HSE06@PBE run on ordered Mg0.5Zn0.5Se, thin (11-20)-oriented layer, about 8 Å thick, with Te for the outermost Se finished: calculated band gap = 3.3 eV
DFT (PBEsol) run on In3Ga2AlN6 (space group P3m1, trigonal), substitutional Zn on the In site (site 1 of 3), 16.7% Zn (remark: doubtful) finished: total magnetic moment per cell = 0.206 μ_B, largest local spin magnetic moment μ_spin = 0.114 μ_B
HSE06@PBE run on CdHgZn2S4 (space group P3m1, trigonal), (11-20) slab, 7.9 Å film finished: ionization potential (IP) = 6.6 eV
DFT (PBEsol) run on L12 Pd3Au (space group Pm-3m, cubic) finished: average volume per atom = 15 Å³ per atom